Calculated properties

At the GAM level, InGa₄N₄Sb in Cm, No. 8 (remark: doubtful) shows an electronic DOS in a window of about ±0.2 eV centered on the Fermi energy of 0.164 states/eV per atom. At the DFT (PBEsol) level, Ta₂Cu₃ in P4/nmm, No. 129 shows a reflectance (589 nm) of 52.91 %, a real refractive index (589 nm) of 2.446, an extinction coefficient at 589 nm of 2.984, a real refractive index (193 nm) of 1.428 and an extinction coefficient at 193 nm of 2.242. At the DFT (PBEsol) level, lacunar spinel Ti₄GaS₈ shows a B_0 of 70 GPa. According to PBEsol+DMFT, A15 Nb₃Te has a maximum PM-phase persistent d-shell moment of 0.040 μ_B, a highest instantaneous on-site magnetic moment of the d electrons of 1.737 μ_B and a quasiparticle mass enhancement factor m*/m_b of 1.100. At the PET-OMAD-S (machine-learned potential) level, Y2WMoSi2C in Cm (-2% uniaxial strain along [001]) shows a strain energy of 2.488 meV atom⁻¹ and an axial stress under uniaxial loading (tensile positive) of -2.334 GPa. According to MACE-MPA-0 (machine-learned potential), Pb₃TaZr₂O₉ in P3̄m1, No. 164 has an atomic volume of 14.5 Å³ per atom. According to DD-r2SCANH, Ca₂PbCl₆ in P3̄1m, No. 162 (P3̄1m site ordering, fraction of unlike pairs = 67%) has a computed bandgap of 6.45 eV. According to SevenNet-0 (machine-learned potential), Mg₇S₃Te₄ in R3m, No. 160 has a B_0 of 40 GPa. At the hybrid DFT (HSE06) level, Pd₂Ni in I4/mmm, No. 139 (collinear AFM, moments changing sign from one (001) plane to the next) (remark: doubtful: the run may have ended in a false, metastable or unconverged electronic or spin state) shows a magnetic moment per atom of 0.00 μ_B/atom. At the optB88-vdW level, CoNi₃ in P4/nmm, No. 129 (remark: doubtful: it includes the strain energy of another functional's geometry) shows a formation enthalpy of 0.01 eV per atom. At the hybrid DFT (HSE06) level, Sr₄TiCoO₈ in Cmmm, No. 65 (at 4 GPa) shows a magnetic moment per atom of 0.07 μ_B/atom. According to PET-OMAD-S (machine-learned potential), Zn₃SnSe₂Te₂ in P4/mmm, No. 123 has a softest optical mode frequency at q = 0 (negative if unstable) of -95.62 cm⁻¹. At the OFR2 level, KLiVF₆ in P312, No. 149 shows a largest on-site spin moment of 0.938 μ_B. At the hybrid DFT (HSE06) level, AuRhGeS₄ in Imma, No. 74 (ε_biax = -2.25% in the (100) plane) shows a maximum first-shell bond length around gold of 2.438 Å and a strain perpendicular to the (100) plane of 1.985 %. At the DFT (r2SCAN) level, CaBeSe₂ in I4̄2d, No. 122 shows a computed minimum vertical band gap of 2.898 eV. According to r2SCAN+rVV10, ReCl6 in P-31m (-1% biaxial strain in the (0001) plane) has an a-axis lattice constant of 5.862 Å, a unit cell dimension c of 5.450 Å, a theoretical density of 4.085 g/cm^3, a mean NN distance of 2.282 Å, a shortest Re–neighbor distance in the first coordination shell of 2.282 Å and a maximum first-shell bond length around rhenium of 2.282 Å.